DFT results

[r2SCAN] ZrN in Fm-3m, Cl trapped at a vacancy of Zr, Cl next to 6 N and 4 Zr: QTAIM atomic charge q(Cl) = -0.70 e, volume of the Cl atom's Bader basin = 16.7 Å^3